{"formula": "4H-carborundum", "case": "Sc-O pair (Sc_Si–O_i), 4H polytype, charge +1, spin 1, on the quasi-cubic site of Si, about C1 symmetry, nucleus: Si with 4 C at 1.85 to 1.88 Å, 3.76 Å from the atom with the most spin", "xc": "HSE06", "remark": "the ground state is unsure", "net spin on the atom (in its Voronoi cell) [electrons]": -0.001, "net s spin on the atom (in its PAW sphere) [electrons]": -0.003, "net p spin on the atom (in its PAW sphere) [electrons]": -0.005, "net d spin on the atom (in its PAW sphere) [electrons]": 0.007}
{"formula": "orthorhombic HfO2 (hafnium(IV) oxide)", "sg": "Pca21, no. 29", "case": "Sr-H pair (Sr_Hf–H_i), charge 0, spin 1/2, about C1 symmetry, nucleus: Hf with 7 O at 2.02 to 2.24 Å, 3.1 Å from the atom with the most spin", "xc": "HSE06", "remark": "this charge is never the stable one; the electron may be partly the host's own", "net spin on the atom (in its Voronoi cell) [electrons]": -0.005, "net d spin on the atom (in its PAW sphere) [electrons]": -0.004}